First-principles data

With SOGGA, we obtain for Pt₂Mo₃Co₃ (Pmm2, No. 25) (remark: doubtful: it includes the strain energy of another functional's geometry) a ΔE_f of 0.0 eV/atom. Calculations on Sn₃Si₂ (R3m, No. 160) (ε_[11-20] = -0.8%, uniaxial) with AM05 yield a calculated band gap of 0.0 eV. With LAK, we obtain for Al₃Cu₂ (I4/mmm, No. 139) a density of states within about 0.2 eV of the Fermi energy of 0.322 states/eV per atom. With r²SCAN, we obtain for PdTa2O6 (P42/mnm) a density of 8.678 g/cc, an average distance from each atom to its closest neighbor of 2.002 Å, a lattice parameter a of 4.811 Å, a cell parameter along the c axis of 9.330 Å and a Pd-site bond length averaged over the 6 nearest neighbours of 2.209 Å.